Calculated properties

ωB97M-V//PBE0-D3(BJ) gives the gas-phase reaction ZrCl3(NEtMe) → ZrCl3(NHMe) + C2H4 (remark: not checked against measurements) a reaction enthalpy change, ΔH_rxn (298 K) of 88.3 kJ/mol, a reaction Gibbs energy, Δ_rG, at T = 298 K and p = 1 bar of 39 kJ/mol, a reaction Gibbs energy, Δ_rG, at T = 500 K and p = 1 bar of 4 kJ/mol and a reaction Gibbs energy, Δ_rG, at T = 700 K and p = 1 bar of -30 kJ/mol.
ωB97X-D3(BJ) predicts that gaseous [(ZnF2)2]⁺ (doublet, rearranged, cation of: zinc difluoride dimer) has a zero-point vibrational energy of 0.203 eV and a highest harmonic vibrational frequency of 751 1/cm.
HISS gives a carbon interstitial defect in beta-trisilicon tetranitride (net spin moment: 1 μB for charge -1, 0 μB for charge -2, metastable defect configuration for charge -1) (remark: this method missed its lab check) a (-1/-2) thermodynamic transition level above the valence band edge of 3.59 eV and a (-1/-2) thermodynamic transition level below the conduction band edge of 3.03 eV.
rev-vdW-DF2 gives cyclo[CH(SiH2)CHCHCHCH]_ads → cyclo[CH(SiH)CHCHCHCH]_ads + H_ads at the Co/Si-terminated CoSi(100) surface (remark: this method missed its lab check; the top lies below the separated reactants or products) an activation barrier relative to the adsorbed reactant of 0.28 eV.
rev-vdW-DF2 gives the band of the antisymmetric Si-Cl stretch of Cl bonded to Si (one mode per cell) at the reacting site after the step SiHCl3(g) → SiHCl2* + Cl* (at two bonded surface atoms (bare Si and bare Si)) on (110)-oriented silicon with hydrogen surface termination outside the reaction site (cell area 1.3 nm²) (remark: not checked against measurements; the product may have lower forms) an IR intensity per cell with the field normal to the surface of 1.1 km/mol.
PBEsol on HSE06 geometries predicts that O on N's site next to interstitial H in wurtzite AlN (space group P63mc) (charge +1, spin 1/2, about Cs symmetry, nucleus: O with 4 Al at 1.93 to 1.98 Å, part of the defect, 2.32 Å from the atom with the most spin) (remark: this charge is never the stable one) has an isotropic part of the ¹⁷O hyperfine tensor of -16.4 MHz, an anisotropic ¹⁷O hyperfine coupling constant b (A∥ = a + 2b) of -4.24 MHz, an electric quadrupole interaction constant eQV_zz/h of O-17 of 0.33 MHz and an integrated spin magnetization in the atom's Voronoi volume of 0.026 electrons.
r²SCAN + Landauer transport gives the L12 Al3Sc(111) / 15 O atoms per nm² / L12 Al3Sc(111) junction (listed from the bottom up, close-packed rows parallel, the two leads twinned) (remark: this method missed its lab check on sharp joins of pure metals; an idealized interface; a lower structure may exist) an area-specific resistance of 56.5 fΩ m², a mean electron reflectivity of 96.9 % and a Landauer G/A of 0.01715 ×10¹⁵ S/m².
DFT-r2SCAN gives B bound to the Ta vacancy in TaC (tantalum(IV) carbide) (space group Fm-3m) (B coordinated by 3 C) a ħω_min of the three B normal modes (frozen host) of 65 meV, a ħω_2 of B in the frozen host (ω_1 ≤ ω_2 ≤ ω_3) of 82 meV and a highest B vibrational frequency ħω in the rigid-lattice approximation of 82 meV.
RPBE gives a lone Cu adatom on Cu(111) capped with one pseudomorphic Ir monolayer (remark: the same calculation in r2SCAN+rVV10 missed its lab check on metal adatoms; probably depends on the cell's size; the added element's arrangement is assumed) an adsorption energy referenced to the isolated gas-phase atom (negative if bound) of -2.550 eV.
DFT-r2SCAN predicts that the polar Pca2₁ phase of HfO2 with 6.25 cat.% Y and F on 3.12% of anion sites (cell relaxed to zero stress, single Hf30Y2O62F2 SQS, all units switched together through Pbcm, oxygen penetrating the cation planes) (remark: not checked against measurements) has a polarization switching barrier of 172.2 meV per formula unit, an energy of the switched state referenced to the as-built state, dopants staying on the same sites of 0.0 meV per formula unit and a spontaneous polarization P_s (half the switched charge along c) of 67.3 μC cm⁻².
HSE06 (partly with r²SCAN force constants) + T-matrix and Boltzmann transport predicts that a vacancy on O's site in wurtzite BeO (space group P63mc) (neutral, 1e20 defects/cm³, averaged over directions) (remark: the same calculation in r2SCAN missed its lab check; a lower structure may have been missed; this charge state may not be the stable one) has a lattice thermal conductivity κ_L at 200 K of 411 W/m·K, a lattice thermal conductivity κ_L at 400 K of 183 W/m·K and a lattice thermal conductivity κ_L at 600 K of 121 W/m·K.
HSE06 on r²SCAN+rVV10 geometries predicts that a 4-layer stack of WS2 in AbA BcB AbA BaB stacking (sites lettered from the bottom, anions in capitals) (remark: not checked against measurements) has a difference in mean electrostatic potential at the atomic sites (layer 2 minus layer 1, counted from the bottom) of -41.6 mV, a difference in mean electrostatic potential at the atomic sites (layer 3 minus layer 2, counted from the bottom) of 48.5 mV and a difference in mean electrostatic potential at the atomic sites (layer 4 minus layer 3, counted from the bottom) of -6.2 mV.